Simulation summary

[scalar-relativistic MP2] Al + Cs system (two neutral atoms in free space), pair energy minus the sum of the isolated-atom energies, lowest state found (remark: not checked against measurements): interaction energy (1.3 Å apart) = 51.45 eV, interaction energy (1.4 Å apart) = 36.92 eV, interaction energy (1.5 Å apart) = 26.40 eV, interaction energy (1.6 Å apart) = 18.87 eV, interaction energy (1.8 Å apart) = 9.717 eV, interaction energy (2 Å apart) = 5.065 eV
[scalar-relativistic LDA] an isolated pair of neutral Ga and Ir atoms, lowest electronic state found, relative to the separate atoms (remark: not checked against measurements; lacks spin-orbit coupling, which matters here): interaction energy (1 Å apart) = 172.9 eV, interaction energy (1.1 Å apart) = 106.8 eV, interaction energy (1.2 Å apart) = 65.86 eV, interaction energy (1.3 Å apart) = 40.03 eV, interaction energy (1.4 Å apart) = 23.51 eV, interaction energy (1.5 Å apart) = 12.89 eV
[scalar-relativistic ωB97M-V] Ca + Zr system (two neutral atoms in free space), pair energy minus the sum of the isolated-atom energies, lowest state found (remark: not checked against measurements): interaction energy (2 Å apart) = 2.383 eV, interaction energy (2.2 Å apart) = 1.312 eV, interaction energy (2.4 Å apart) = 0.641 eV, interaction energy (2.6 Å apart) = 0.296 eV
[scalar-relativistic ωB97M-V] Na + Ar system (two neutral atoms in free space), pair energy minus the sum of the isolated-atom energies, lowest state found (remark: not checked against measurements): interaction energy (0.4 Å apart) = 963.8 eV, interaction energy (0.45 Å apart) = 731.8 eV, interaction energy (0.5 Å apart) = 545.0 eV, interaction energy (0.6 Å apart) = 307.2 eV, interaction energy (0.7 Å apart) = 184.4 eV, interaction energy (0.8 Å apart) = 118.1 eV
[scalar-relativistic LDA] C + O system (two neutral atoms in free space), pair energy minus the sum of the isolated-atom energies, lowest state found (remark: not checked against measurements): interaction energy (0.05 Å apart) = 9976.1 eV, interaction energy (0.07 Å apart) = 6391.1 eV, interaction energy (0.1 Å apart) = 3839.2 eV, interaction energy (0.125 Å apart) = 2708.3 eV, interaction energy (0.15 Å apart) = 1989.2 eV, interaction energy (0.2 Å apart) = 1164.3 eV
[scalar-relativistic Hartree-Fock] Rh + Bi system (two neutral atoms in free space), pair energy minus the sum of the isolated-atom energies, lowest state found (remark: not checked against measurements): interaction energy (0.9 Å apart) = 506.8 eV, interaction energy (1 Å apart) = 324.9 eV, interaction energy (1.1 Å apart) = 212.5 eV
[scalar-relativistic CCSD(T)] Mg + Cl system (two neutral atoms in free space), pair energy minus the sum of the isolated-atom energies, lowest state found (remark: not checked against measurements): interaction energy (0.4 Å apart) = 997.4 eV, interaction energy (0.45 Å apart) = 755.6 eV, interaction energy (0.5 Å apart) = 558.5 eV, interaction energy (0.6 Å apart) = 314.7 eV, interaction energy (0.7 Å apart) = 189.2 eV, interaction energy (0.8 Å apart) = 120.9 eV
[scalar-relativistic PBE0] H + Re system (two neutral atoms in free space), pair energy minus the sum of the isolated-atom energies, lowest state found (remark: not checked against measurements; lacks spin-orbit coupling, which matters here): interaction energy (0.45 Å apart) = 178.6 eV, interaction energy (0.5 Å apart) = 131.3 eV, interaction energy (0.6 Å apart) = 73.27 eV, interaction energy (0.7 Å apart) = 42.16 eV, interaction energy (0.8 Å apart) = 24.51 eV, interaction energy (0.9 Å apart) = 13.97 eV
[scalar-relativistic ωB97M-V] an isolated pair of neutral He and Mn atoms, lowest electronic state found, relative to the separate atoms (remark: not checked against measurements): interaction energy (3.25 Å apart) = 0.032 eV
[scalar-relativistic ωB97M-V] O + F system (two neutral atoms in free space), pair energy minus the sum of the isolated-atom energies, lowest state found (remark: not checked against measurements): interaction energy (0.07 Å apart) = 9411.5 eV, interaction energy (0.1 Å apart) = 5604.6 eV, interaction energy (0.125 Å apart) = 3927.9 eV, interaction energy (0.15 Å apart) = 2880.7 eV, interaction energy (0.2 Å apart) = 1716.0 eV, interaction energy (0.25 Å apart) = 1127.2 eV
[scalar-relativistic PBE0] Tc + Ag system (two neutral atoms in free space), pair energy minus the sum of the isolated-atom energies, lowest state found (remark: not checked against measurements): interaction energy (1.4 Å apart) = 35.56 eV, interaction energy (1.5 Å apart) = 23.47 eV, interaction energy (1.6 Å apart) = 15.37 eV, interaction energy (1.8 Å apart) = 6.024 eV, interaction energy (2 Å apart) = 1.645 eV, interaction energy (2.2 Å apart) = -0.346 eV
[scalar-relativistic MP2] an isolated pair of neutral V and Br atoms, lowest electronic state found, relative to the separate atoms (remark: not checked against measurements; less sure, as one determinant describes the pair poorly): interaction energy (1.6 Å apart) = 5.791 eV, interaction energy (2 Å apart) = -2.458 eV
[scalar-relativistic r2SCAN] an isolated pair of neutral Be and Tl atoms, lowest electronic state found, relative to the separate atoms (remark: not checked against measurements): interaction energy (0.15 Å apart) = 9334.9 eV, interaction energy (0.2 Å apart) = 5186.9 eV, interaction energy (0.25 Å apart) = 3212.4 eV, interaction energy (0.3 Å apart) = 2125.4 eV, interaction energy (0.35 Å apart) = 1455.1 eV, interaction energy (0.4 Å apart) = 1023.3 eV
[scalar-relativistic Hartree-Fock] V + Os system (two neutral atoms in free space), pair energy minus the sum of the isolated-atom energies, lowest state found (remark: not checked against measurements; lacks spin-orbit coupling, which matters here): interaction energy (1 Å apart) = 132.8 eV, interaction energy (1.1 Å apart) = 79.99 eV, interaction energy (1.2 Å apart) = 48.54 eV, interaction energy (1.3 Å apart) = 29.76 eV, interaction energy (1.4 Å apart) = 18.36 eV, interaction energy (1.5 Å apart) = 11.82 eV
[scalar-relativistic LDA] an isolated pair of neutral Na and In atoms, lowest electronic state found, relative to the separate atoms (remark: not checked against measurements): interaction energy (1.8 Å apart) = 3.951 eV, interaction energy (2 Å apart) = 1.716 eV, interaction energy (2.2 Å apart) = 0.480 eV, interaction energy (2.4 Å apart) = -0.194 eV, interaction energy (2.6 Å apart) = -0.684 eV
[scalar-relativistic MP2] an isolated pair of neutral Na and La atoms, lowest electronic state found, relative to the separate atoms (remark: not checked against measurements): interaction energy (0.5 Å apart) = 1149.2 eV, interaction energy (0.6 Å apart) = 677.6 eV, interaction energy (0.7 Å apart) = 411.8 eV, interaction energy (0.8 Å apart) = 252.0 eV, interaction energy (0.9 Å apart) = 159.6 eV, interaction energy (1 Å apart) = 106.1 eV